Calculated properties

1. CHNH2(ads) → CNH2(ads) + H(ads) on the Mo(110) surface: RPBE//rev-vdW-DF2 energy barrier for the surface reaction from the adsorbed initial state 0.34 eV
2. H-H bond scission in adsorbed H2 to give 2 H* on Rh(111) precovered by 4.0 Cl nm⁻², in-plane cell area 1.01 nm²: RPBE//rev-vdW-DF2 energy barrier for the surface reaction from the adsorbed initial state 0.06 eV, reverse E_a relative to isolated adsorbed products 0.37 eV, TS energy vs. gas-phase reactant 0.04 eV, transition-state destabilisation relative to the clean surface, both energies referenced to the gas (positive = less stable) 0.24 eV
3. surface reaction HCOOH(ads) → COOH(ads) + H(ads) on Ru(0001) precovered with 1.3 ethylcyclopentadienyl groups per nm², in-plane cell area 1.59 nm²: optB88-vdW//rev-vdW-DF2 (remark: the same calculation in rev-vdW-DF2 missed its lab check on clean surfaces' barriers) energy barrier for the surface reaction from the adsorbed initial state 0.27 eV, reverse E_a relative to isolated adsorbed products 1.08 eV
4. reaction Co(iPr-amd)2* → Co(CH3CH(CH2)NC(CH3)NCH(CH3)CH3)(iPr-amd)* + H* on Co/Si-terminated CoSi(100), iPr-amd: N,N'-diisopropylacetamidinate: r2SCAN+rVV10//rev-vdW-DF2 (remark: the same calculation in rev-vdW-DF2 missed its lab check; the energy of spin polarization is rev-vdW-DF2's; close to its periodic image, so may depend on the cell's size; may be bound too weakly, as this method favours another spin; the barrier may be too low, as DFT didn't follow the whole path; the slab's lower magnetic state isn't used) energy barrier for the surface reaction from the adsorbed initial state 0.49 eV